DFT results

| compound | space group | case | functional | remark | result | observed |
|---|---|---|---|---|---|---|
| Au3CuRe | #15 | (100) in-plane biaxial strain of -1% | DFT-HSE06 | - | computed band gap 0.00 eV | - |
| Mo2Nb3Ti2 | #166 | - | DFT-PBEsol | - | volume 16.4 Å³ per atom | - |
| C2Fe2Sm | #139 | - | optPBE-vdW | - | volume 12.2 Å³ per atom | - |
| CsRbLa2O4 | P-6m2 | -3% uniaxial strain along [1-100], other dimensions held | DFT (LDA) | - | computed band gap 2.94 eV | - |
| geikielite (MgTiO3) | R-3 | -4.5% uniaxial strain along [0001], other dimensions held | mBJ | - | computed band gap 4.60 eV | unstrained MgTiO3 (R-3): band gap 3.7 eV (298 K) |
| WZn7 | #139 | - | PET-OMat-S (machine-learned potential) | - | volume 14.7 Å³ per atom | - |
| CdPbSe4Sn2 | #65 | - | vdW-DF-cx | - | energy of formation -0.55 eV per atom | - |
| N4Nb2TaV | #25 | at a pressure of 9 GPa | PET-MAD-S 1.6 (machine-learned potential) | - | lowest optical phonon at the zone centre (negative if imaginary) 178.8 cm⁻¹ | - |
| C4H5BrClN3 | #2 | at a pressure of 1.5 GPa | r2SCAN+D3(BJ) | without LO-TO splitting | top optical phonon 3522 cm⁻¹ | - |
| Pt4Ru5 | I4/mmm | - | PET-OMat-S (machine-learned potential) | - | energy of formation 0.03 eV per atom | - |
| Mo5TaTiV | #107 | - | r2SCAN+SOC | - | volume 15.5 Å³ per atom | - |
| CuIn4Ir3La2 | #115 | - | DFT-r2SCAN | - | density of states within about 0.2 eV of the Fermi level 0.650 states/eV per atom | - |
| AsNb2Ni | #11 | - | HISS | - | computed band gap 0.00 eV | - |
| F6SnZn2 | #189 | - | SCAN | doubtful | hole mass (harmonic mean over directions) 2.343 m_e | - |
| Ag2MgSnTe4 | #5 | - | PET-MAD-S 1.6+D3(BJ) (machine-learned potential) | - | volume 33.0 Å³ per atom | - |
| ordered Si0.5Ge0.5 | #119 | - | DFT-r2SCAN | - | density of states within about 0.2 eV of the Fermi level 0.337 states/eV per atom; mean Fermi velocity 13.57 10⁵ m/s | - |